## CoSi4 (P3121)
DFT-r2SCAN results
unscreened free-electron (Drude) plasma energy: 2.30 eV
lowest bare plasma energy over all polarisations: 2.22 eV
lowest bulk plasmon energy: 20.52 eV
solar absorptance αs (opaque): 45 %
light transmittance τv of a 10 nm layer: 13 %
hyperbolic spectral bandwidth Δ(ħω): 0.00 eV

## InGaSn5 (P4/mmm)
DFT-r2SCAN results
unscreened free-electron (Drude) plasma energy: 7.49 eV
lowest bare plasma energy over all polarisations: 7.32 eV
lowest bulk plasmon energy: 12.90 eV
quasi-static Q_LSPR (−ε1/ε2) at 633 nm: 1.5
solar absorptance αs (opaque): 15 %
light transmittance τv of a 10 nm layer: 11 %